First-principles data

the reactant complex of the gas-phase abstraction Cu(P(CH3)3)Cp + H → Cu(P(CH2)(CH3)2)Cp + H2, doublet by ωB97X-D3(BJ) -> ΔS with respect to the free reactants at 298 K and 1 bar -90.5 J/(mol K), r(Cu–H) for the extra bond linking the two reactants 1.56 Å, Mayer bond order (MBO) of the additional Cu–H bond linking the reactants 0.87, Hirshfeld partial charge summed over the first reactant's atoms 0.22 e, integrated spin density on the atoms of reactant 1 0.80
post-abstraction complex for Si(OCH3)4 + F → Si(OCH2)(OCH3)3 + HF (gas phase), doublet by ωB97X-D3(BJ) -> ΔS with respect to the free reactants at 298 K and 1 bar -94.9 J/(mol K), Hirshfeld partial charge summed over the first reactant's atoms 0.27 e, integrated spin density on the atoms of reactant 1 1.00
product complex for the gas-phase ligand-exchange reaction GaF3 + SiH(CH3)3 → GaHF2 + SiF(CH3)3, singlet by ωB97X-D3(BJ) -> ΔS with respect to the free reactants at 298 K and 1 bar -142.5 J/(mol K), Hirshfeld partial charge summed over the first reactant's atoms -0.23 e
entrance-channel complex of the gas-phase ScBr2I + HI → ScBrI2 + HBr protolysis, singlet by ωB97X-D3(BJ) -> ΔS with respect to the free reactants at 298 K and 1 bar -133.6 J/(mol K), Hirshfeld partial charge summed over the first reactant's atoms -0.31 e
product complex for the gas-phase ligand-exchange reaction RuH2Cl2 + AlH3 → RuH3Cl + AlH2Cl, triplet by ωB97X-D3(BJ) -> ΔS with respect to the free reactants at 298 K and 1 bar -143.1 J/(mol K), r(Ru–Al) for the extra bond linking the two reactants 2.41 Å, Mayer bond order (MBO) of the additional Ru–Al bond linking the reactants 0.59, r(Ru–H) for the extra bond linking the two reactants 1.83 Å, Mayer bond order (MBO) of the additional Ru–H bond linking the reactants 0.41, Hirshfeld partial charge summed over the first reactant's atoms -0.13 e
entrance-channel complex of the gas-phase TiCl4 + CH3SH → Ti(CH3S)Cl3 + HCl protolysis, singlet by ωB97X-D3(BJ) -> ΔS with respect to the free reactants at 298 K and 1 bar -145.9 J/(mol K), Hirshfeld partial charge summed over the first reactant's atoms -0.24 e
reactant complex of the gas-phase abstraction Rh(EtCp)(cod) + CH3 → Rh(cyclo[C(CHCH3)CHCHCHCH])(cod) + CH4, doublet; cod: 1,5-cyclooctadiene by ωB97X-D3(BJ) -> ΔS with respect to the free reactants at 298 K and 1 bar -98.7 J/(mol K), Hirshfeld partial charge summed over the first reactant's atoms -0.02 e, integrated spin density on the atoms of reactant 1 0.03
initial complex of TiH3Br with SiH4 on the gas-phase ligand-exchange pathway to TiH4 + SiH3Br, singlet by ωB97X-D3(BJ) -> ΔS with respect to the free reactants at 298 K and 1 bar -130.7 J/(mol K), r(Ti–Si) for the extra bond linking the two reactants 2.51 Å, Mayer bond order (MBO) of the additional Ti–Si bond linking the reactants 0.56, r(Ti–H) for the extra bond linking the two reactants 1.99 Å, Mayer bond order (MBO) of the additional Ti–H bond linking the reactants 0.25, r(H–Si) for the extra bond linking the two reactants 1.91 Å
product complex for the gas-phase ligand-exchange reaction InH2F + AlH3 → InH3 + AlH2F, singlet by ωB97X-D3(BJ) -> ΔS with respect to the free reactants at 298 K and 1 bar -141.4 J/(mol K), r(In–Al) for the extra bond linking the two reactants 2.74 Å, Mayer bond order (MBO) of the additional In–Al bond linking the reactants 0.32, r(In–H) for the extra bond linking the two reactants 1.94 Å, Mayer bond order (MBO) of the additional In–H bond linking the reactants 0.38, Hirshfeld partial charge summed over the first reactant's atoms -0.07 e
entrance-channel complex of the gas-phase Si(CH3)4 + HI → SiI(CH3)3 + CH4 protolysis, singlet by ωB97X-D3(BJ) -> ΔS with respect to the free reactants at 298 K and 1 bar -71.9 J/(mol K), Hirshfeld partial charge summed over the first reactant's atoms -0.02 e
reactant complex of the gas-phase oxidative addition Ir(hfac)(CO) + H2O → IrH(hfac)(OH)(CO), singlet; hfac: hexafluoroacetylacetonate by ωB97X-D3(BJ) -> ΔS with respect to the free reactants at 298 K and 1 bar -144.6 J/(mol K), Hirshfeld partial charge summed over the first reactant's atoms -0.27 e
the product complex of the gas-phase abstraction Ru(Me-amd)2(CO)2 + OH → Ru(CH3NC(CH2)NCH3)(Me-amd)(CO)2 + H2O, doublet; Me-amd: N,N'-dimethylacetamidinate by ωB97X-D3(BJ) -> ΔS with respect to the free reactants at 298 K and 1 bar -134.3 J/(mol K), Hirshfeld partial charge summed over the first reactant's atoms 0.17 e, integrated spin density on the atoms of reactant 1 1.00
the reactant complex of the gas-phase abstraction CoH(PF3)4 + Cl → Co(PF3)4 + HCl, doublet by ωB97X-D3(BJ) -> ΔS with respect to the free reactants at 298 K and 1 bar -107.0 J/(mol K), r(Co–Cl) for the extra bond linking the two reactants 2.52 Å, Mayer bond order (MBO) of the additional Co–Cl bond linking the reactants 0.54, r(P–Cl) for the extra bond linking the two reactants 2.87 Å, Mayer bond order (MBO) of the additional P–Cl bond linking the reactants 0.16, Hirshfeld partial charge summed over the first reactant's atoms 0.30 e
reactant-side complex (gas-phase insertion, RhH(CO)4 + GeH2 → Rh(GeH3)(CO)4), singlet by ωB97X-D3(BJ) -> ΔS with respect to the free reactants at 298 K and 1 bar -143.1 J/(mol K), Hirshfeld partial charge summed over the first reactant's atoms 0.30 e
the reactant complex of the gas-phase oxidative addition Rh(hfac)(CO) + SiH2Cl2 → RhH(SiHCl2)(hfac)(CO), singlet; hfac: hexafluoroacetylacetonate by ωB97X-D3(BJ) -> ΔS with respect to the free reactants at 298 K and 1 bar -179.0 J/(mol K), r(Rh–Cl) for the extra bond linking the two reactants 2.29 Å, Mayer bond order (MBO) of the additional Rh–Cl bond linking the reactants 0.90, Hirshfeld partial charge summed over the first reactant's atoms 0.21 e
the product complex of the gas-phase protolysis Mo(N(CH3)2)4 + N2H4 → Mo(N(CH3)2)3(NH2NH) + HN(CH3)2, singlet by ωB97X-D3(BJ) -> ΔS with respect to the free reactants at 298 K and 1 bar -172.6 J/(mol K), Hirshfeld partial charge summed over the first reactant's atoms 0.08 e
initial complex of RhHCl2 with SiH4 on the gas-phase ligand-exchange pathway to RhH2Cl + SiH3Cl, triplet by ωB97X-D3(BJ) -> ΔS with respect to the free reactants at 298 K and 1 bar -137.5 J/(mol K), r(Rh–Si) for the extra bond linking the two reactants 2.60 Å, Mayer bond order (MBO) of the additional Rh–Si bond linking the reactants 0.36, r(Rh–H) for the extra bond linking the two reactants 2.19 Å, Mayer bond order (MBO) of the additional Rh–H bond linking the reactants 0.13, Hirshfeld partial charge summed over the first reactant's atoms -0.13 e
reactant complex of the gas-phase abstraction Ir(EtCp)(CO)2 + NH2 → Ir(cyclo[C(CHCH3)CHCHCHCH])(CO)2 + NH3, doublet by ωB97X-D3(BJ) -> ΔS with respect to the free reactants at 298 K and 1 bar -123.9 J/(mol K), r(Ir–N) for the extra bond linking the two reactants 3.17 Å, Mayer bond order (MBO) of the additional Ir–N bond linking the reactants 0.13, Hirshfeld partial charge summed over the first reactant's atoms 0.05 e, integrated spin density on the atoms of reactant 1 0.10
entrance-channel complex of the gas-phase MoH3Cl + H2 → MoH4 + HCl protolysis, triplet by ωB97X-D3(BJ) -> ΔS with respect to the free reactants at 298 K and 1 bar -99.8 J/(mol K), r(Mo–H) for the extra bond linking the two reactants 1.93 Å, Mayer bond order (MBO) of the additional Mo–H bond linking the reactants 0.28, Hirshfeld partial charge summed over the first reactant's atoms -0.08 e, integrated spin density on the atoms of reactant 1 1.93
reactant complex of the gas-phase oxidative addition Rh(EtCp)(CO) + SiH2Cl2 → RhH(SiHCl2)(EtCp)(CO), singlet by ωB97X-D3(BJ) -> ΔS with respect to the free reactants at 298 K and 1 bar -177.4 J/(mol K), r(Rh–Cl) for the extra bond linking the two reactants 2.39 Å, Mayer bond order (MBO) of the additional Rh–Cl bond linking the reactants 0.49, Hirshfeld partial charge summed over the first reactant's atoms 0.12 e
reactant complex for gas-phase abstraction from Ti(CH3)Cl3 by SiH3 to give Ti(CH3)Cl2 and SiH3Cl, doublet by ωB97X-D3(BJ) -> ΔS with respect to the free reactants at 298 K and 1 bar -137.6 J/(mol K), r(Ti–Si) for the extra bond linking the two reactants 2.91 Å, Mayer bond order (MBO) of the additional Ti–Si bond linking the reactants 0.33, Hirshfeld partial charge summed over the first reactant's atoms -0.06 e, integrated spin density on the atoms of reactant 1 0.36
an intermediate of the gas-phase ligand exchange TaCp(CO)4 + AlH3 → TaH(CO)4 + AlH2Cp, singlet, with both the old and the new bonds by ωB97X-D3(BJ) -> ΔS with respect to the free reactants at 298 K and 1 bar -150.3 J/(mol K), r(Ta–Al) for the extra bond linking the two reactants 3.23 Å, Mayer bond order (MBO) of the additional Ta–Al bond linking the reactants 0.22, Hirshfeld partial charge summed over the first reactant's atoms 0.13 e
the product complex of the gas-phase ligand exchange Hf(N(CH3)2)3Cp + AlCl3 → Hf(N(CH3)2)2CpCl + Al(N(CH3)2)Cl2, singlet by ωB97X-D3(BJ) -> ΔS with respect to the free reactants at 298 K and 1 bar -238.2 J/(mol K), r(N–Al) for the extra bond linking the two reactants 1.89 Å, Mayer bond order (MBO) of the additional N–Al bond linking the reactants 0.74, Hirshfeld partial charge summed over the first reactant's atoms 0.34 e
intermediate of the gas-phase reaction Hf(CH3O)3Cp + SiH(OSiH3)3 → HfH(CH3O)2Cp + Si(OCH3)(OSiH3)3, singlet, with both the old and the new bonds; second reactant: a molecular model of a hydride; surface modeled: silica by ωB97X-D3(BJ) -> ΔS with respect to the free reactants at 298 K and 1 bar -232.4 J/(mol K), r(Hf–Si) for the extra bond linking the two reactants 3.09 Å, Mayer bond order (MBO) of the additional Hf–Si bond linking the reactants 0.14, Hirshfeld partial charge summed over the first reactant's atoms 0.25 e
product complex of the gas-phase ligand exchange MoO2(acac)2 + SiH2I2 → MoO2(acac)I + SiH2IOC(CH3)(CHC(CH3)(O)), singlet; acac: acetylacetonate by ωB97X-D3(BJ) -> ΔS with respect to the free reactants at 298 K and 1 bar -191.7 J/(mol K), Hirshfeld partial charge summed over the first reactant's atoms 0.29 e
reactant complex of the gas-phase abstraction Cu(acac)2 + NH2 → Cu(CH3C(O)CHC(CH2)O)(acac) + NH3, triplet; acac: acetylacetonate by ωB97X-D3(BJ) -> ΔS with respect to the free reactants at 298 K and 1 bar -98.4 J/(mol K), Hirshfeld partial charge summed over the first reactant's atoms 0.06 e, integrated spin density on the atoms of reactant 1 1.00
reactant complex of the gas-phase abstraction MoH2(EtCp)2 + CH3 → MoH(EtCp)2 + CH4, doublet by ωB97X-D3(BJ) -> ΔS with respect to the free reactants at 298 K and 1 bar -105.4 J/(mol K), Hirshfeld partial charge summed over the first reactant's atoms 0.00 e, integrated spin density on the atoms of reactant 1 0.04
reactant complex of Sn(N(CH3)2)4 + OH → Sn(CH3NCH2)(N(CH3)2)3 + H2O (gas-phase abstraction), doublet by ωB97X-D3(BJ) -> ΔS with respect to the free reactants at 298 K and 1 bar -120.7 J/(mol K), r(Sn–O) for the extra bond linking the two reactants 1.98 Å, Mayer bond order (MBO) of the additional Sn–O bond linking the reactants 0.97, Hirshfeld partial charge summed over the first reactant's atoms 0.26 e, integrated spin density on the atoms of reactant 1 1.00
reactant complex of the gas-phase abstraction Sc(Me-amd)3 + H → Sc(CH3NC(CH2)NCH3)(Me-amd)2 + H2, doublet; Me-amd: N,N'-dimethylacetamidinate by ωB97X-D3(BJ) -> ΔS with respect to the free reactants at 298 K and 1 bar -62.7 J/(mol K), Hirshfeld partial charge summed over the first reactant's atoms -0.02 e, integrated spin density on the atoms of reactant 1 0.15
the product complex of the gas-phase abstraction Zn(C2H5)2 + O → Zn(C2H4)(C2H5) + OH, triplet by ωB97X-D3(BJ) -> ΔS with respect to the free reactants at 298 K and 1 bar -91.5 J/(mol K), r(Zn–O) for the extra bond linking the two reactants 1.81 Å, Mayer bond order (MBO) of the additional Zn–O bond linking the reactants 0.94, Hirshfeld partial charge summed over the first reactant's atoms 0.47 e, integrated spin density on the atoms of reactant 1 1.97
the product complex of the gas-phase abstraction Al(C2H5)3 + O → Al(C2H4)(C2H5)2 + OH, triplet by ωB97X-D3(BJ) -> ΔS with respect to the free reactants at 298 K and 1 bar -91.2 J/(mol K), r(Al–O) for the extra bond linking the two reactants 1.72 Å, Mayer bond order (MBO) of the additional Al–O bond linking the reactants 1.16, Hirshfeld partial charge summed over the first reactant's atoms 0.42 e, integrated spin density on the atoms of reactant 1 1.96
product complex of the gas-phase protolysis Ru(MeCp)2 + N2H4 → Ru(NH2NH)(MeCp) + MeCpH, singlet; MeCpH: 1-methylcyclopentadiene by ωB97X-D3(BJ) -> ΔS with respect to the free reactants at 298 K and 1 bar -165.6 J/(mol K), Hirshfeld partial charge summed over the first reactant's atoms 0.02 e